Calculated properties

- BiCrAsO6 (space group No. 5): r²SCAN+U and HSE06 maximum squared thickness-shear coupling factor 46.7 %, highest transverse thin-film piezoelectric coefficient e31,f 5.50 C m⁻², maximum piezoelectric energy-harvesting figure of merit (FOM) 52.8 GPa
- wurtzite gallium nitride, at 600 K: DFT-r2SCAN frequency at which the normalised accumulated lattice thermal conductivity reaches 50% 141 1/cm, frequency at which the normalised accumulated lattice thermal conductivity reaches 90% 226 1/cm
- zirconium disulfide (space group No. 186), inner-shell 2p3/2 electrons of S atoms: DFT-HSE06 VBM-referenced binding energy (BE) 159.98 eV
- Sr2RhNbO6 (space group Fm-3m): DFT-r2SCAN distance to the convex hull 8 meV per atom, atomisation energy per atom 5.93 eV atom⁻¹, crystallographic density Dx 6.18 g/cm³